- SrCr3Ti4O12 (space group Im-3): HSE06 sizes of the largest moments within atomic spheres (Cr) 3.12 μB
- MnGe2F6 (space group C2/c): HSE06 sizes of the largest moments within atomic spheres (Mn) 4.26 μB